Simulation summary

PET-OMat-S (machine-learned potential) predicts that Fe1 Ir3 Zn2 (space group Cmmm) (remark: without LO-TO splitting) has a highest Γ-point phonon frequency of 247 cm^-1. r2SCAN+D3(BJ) predicts that a 2D slab of Mo3 S2 Se3 Te1 (space group Cm) (2 monolayers) (remark: doubtful) has a valence band maximum below the vacuum level of 4.3 eV.